r²SCAN+rVV10 predicts that RaSrI4 (space group R-3m) has a mean Bader charge on radium atoms of 1.56 e, a mean Bader charge on strontium atoms of 1.60 e and a mean Bader charge on iodine atoms of -0.79 e. r2SCAN meta-GGA predicts that ScRuSbO6 (space group P4_2nm) has a heat of formation of -2.06 eV per atom. r²SCAN+rVV10 gives RbBiGeSe3 (space group P21/m) a 4p-projected electron count per Rb site in the occupied bands of 6.0, a normalized first moment of the occupied Rb 4p projected density of states about the VBM of -11.20 eV, a 6s-projected electron count per Bi site in the occupied bands of 2.0, a normalized first moment of the occupied Bi 6s projected density of states about the VBM of -10.19 eV, a 6p-projected electron count per Bi site in the occupied bands of 2.2 and a 4s-projected electron count per Ge site in the occupied bands of 1.7. r2SCAN meta-GGA predicts that Fe5Ir (space group P4/mmm) has an ε″ (interband, 3 eV) of 19 and an ε″ (interband, 5 eV) of 6.7. r2SCAN meta-GGA predicts that La4Ru2Zn3 (space group C2/m) has a perceptual lightness L* of 77, an a* value of 2, a CIELAB b* (+ yellow, − blue) of -1 and a CIELAB chroma of 2. r2SCAN meta-GGA predicts that SrAlGeH (space group P3m1) has an electron effective mass mn* (density of states) of 1.6 m0, a conduction band effective density of states Nc at 300 K of 5.3e+19 per cm³, an energy separation between the two lowest conduction bands of 1.22 eV, a hole eff. mass of 0.59 m0, a density of states effective mass of holes of 0.93 m0 and an effective density of states at the valence band edge at 300 K of 2.3e+19 per cm³. r2SCAN meta-GGA gives CsHgHF6 (space group Cm) a first-neighbor distance r(H–F) of 1.00 Å, a first-neighbor distance r(Hg–F) of 1.92 Å and a first-neighbor distance r(Cs–F) of 2.98 Å. r²SCAN+rVV10 predicts that Eu3HgO (space group Pm-3m) has a mean Bader charge on europium atoms of 1.13 e, a mean Bader charge on mercury atoms of -1.92 e and a mean Bader charge on oxygen atoms of -1.48 e. r2SCAN meta-GGA gives Cs2TlTiOF5 (space group I4mm) an electron effective mass mn* (density of states) of 29 m0, a conduction band effective density of states Nc at 300 K of 3.9e+21 per cm³, an energy separation between the two lowest conduction bands of 0.63 eV, a hole eff. mass of 1.0 m0, a density of states effective mass of holes of 4.6 m0 and an effective density of states at the valence band edge at 300 K of 2.4e+20 per cm³. r2SCAN meta-GGA gives V2CoPt6 (space group Fmmm) a mean Bader charge on vanadium atoms of 1.36 e, a mean Bader charge on cobalt atoms of 0.45 e and a mean Bader charge on platinum atoms of -0.53 e. r2SCAN meta-GGA gives AgCo2Se4 (space group Fd-3m) a reflectance trough wavelength of 390 nm and a reflectivity at the bottom of the spectral dip of 36 %. r2SCAN meta-GGA gives Hf6ZnIn2 (space group P-62m) a mean Bader charge on hafnium atoms of 0.79 e, a mean Bader charge on zinc atoms of -1.78 e and a mean Bader charge on indium atoms of -1.48 e. r2SCAN meta-GGA predicts that Ta4Nb3W2 (space group C2/m) has a heat of formation of -0.02 eV per atom. r²SCAN+rVV10 gives C6H12MgO14P2 (space group P-1) a stiffness matrix element C45 of -3.5 GPa, a stiffness matrix element C46 of -2.6 GPa and a stiffness matrix element C56 of 5.7 GPa. HSE06 hybrid DFT gives Cs8ZrMo6O24 (space group C2/m) a calculated smallest direct band-gap energy Eg,dir of 5.47 eV and a bandgap calculated with spin–orbit coupling (SOC) of 5.46 eV. r2SCAN meta-GGA gives D03 Fe3Ga a perceptual lightness L* of 80, an a* value of -1, a CIELAB b* (+ yellow, − blue) of 6 and a CIELAB chroma of 6.